{"formula": "Pt5PbSi", "sg": "P4/mmm, No. 123", "xc": "r²SCAN", "phonon energy ħω below which 50% of the resistivity ρ(77 K) arises [meV]": 8.4}
{"formula": "SnV3O8", "sg": "P1, No. 1", "xc": "PBEsol+U", "longitudinal e_max [C/m2]": 1.79, "maximum longitudinal piezoelectric strain constant [pC/N]": 6.2, "maximum shear piezoelectric response d_shear [pC/N]": 11.7, "magnitude of the hydrostatic piezoelectric coefficient dh [pC/N]": 6.2, "piezoelectric voltage constant g33 maximized over crystal orientation [mV m/N]": 22.4, "square of the maximum thickness-mode electromechanical coupling factor [%]": 3.4}